Calculated properties

formula	system	functional	remark	energy change on moving the solute from a substitutional site in bulk Ru to the segregation site [eV]
hcp Ru (11-24)[1-100] symmetric tilt grain boundary containing Zr	solute on the Ru site 2.6 Å away from the interface plane, boundary area of 0.65 nm² per solute atom	DFT-r2SCAN	this method missed its lab check	0.05